DFT results

Compound; Case; Theory; Remark; Result
a-Zn₂SiO₄; reaction Zn-O + HCl → Zn-Cl + H-O of one molecule with one Zn-O bond, at one 2.04 Å bond picked for a low transition state, with the attacked Zn bonded to 5 O, and the leaving O to 1 Si and 2 Zn at angles of 104° and 125° to the bond, before the molecule comes; r2SCAN+rVV10; a learned potential made the glass; "partial charge of the attacked zinc from Bader analysis 1.39 e; Bader charge q(O) of the leaving atom -1.47 e"
a-ZnSnO₃; reaction Zn-O + NH3 → Zn-NH2 + H-O of one molecule with one Zn-O bond, at one 2.01 Å bond picked for a low transition state, with the attacked Zn bonded to 4 O, and the leaving O to 2 Sn and 1 Zn at angles of 98° and 132° to the bond, at the transition state; r2SCAN+rVV10; "a learned potential made the glass; other bonds change too; a higher saddle may lie on the way"; "partial charge of the attacked zinc from Bader analysis 1.29 e; Bader charge q(O) of the leaving atom -1.31 e; Bader charge on the N atom of the molecule -1.39 e; QTAIM charge of the transferred H atom 0.61 e"
a-InGaZnO₄; reaction Zn-O + HBr → Zn-Br + H-O of one molecule with one Zn-O bond, at one 1.97 Å bond picked as typical, with the attacked Zn bonded to 4 O, and the leaving O to 1 Zn, 1 Ga and 2 In at angles of 104°, 106° and 112° to the bond, before the molecule comes; r2SCAN+rVV10; a learned potential made the glass; "partial charge of the attacked zinc from Bader analysis 1.29 e; Bader charge q(O) of the leaving atom -1.28 e"